Computed values

Within DFT (r2SCAN), Pa2OF8 (C2/m) is found to have a hole mass (along c) of 1.8 m_e, a hole mass (along a) of 20 m_e and a hole mass (along b) of 37 m_e.

Within r2SCAN+rVV10, YScSe₃ (C2/m) is found to have a hole mass (at 9° from the normal to the ab plane) of 0.25 m_e, a hole mass (at 9° from a) of 0.72 m_e and a hole mass (along b) of 0.87 m_e.

Within r2SCAN+U+rVV10, Tl₂CuMnBr₅ (Cmc2₁) is found to have a hole mass (along a) of 1.5 m_e and a hole mass (along c) of 6.8 m_e.

Na2Sc2HfSe6 (C2/m) was studied in r2SCAN+rVV10, where its hole mass (along a) equals 0.36 m_e, its hole mass (along b) equals 0.36 m_e and its hole mass (normal to the ab plane) equals 6.9 m_e.